amorphous Ga-Zn-O with Ga:Zn = 1:5, Ga atom (bonded to 4 O; 3.62 Å from the defect) at interstitial H (charge +1; as a hydroxyl; nearest metals Zn at 2.4 Å, Zn at 2.4 Å, Zn at 2.6 Å, Zn at 2.8 Å and Zn at 2.8 Å); DFT (r2SCAN) (remark: not checked against measurements; a learned potential made the glass; includes a lasting rearrangement of the glass; without the cell's charged background, about 0.2 eV higher per unit of positive charge; with the core hole its sign may differ); initial-state gallium 1s core-electron binding energy minus its mean value in the film without defects: -0.35 eV; initial-state chemical shift of the Ga 1s XPS binding energy from the same atom's defect-free value: -0.03 eV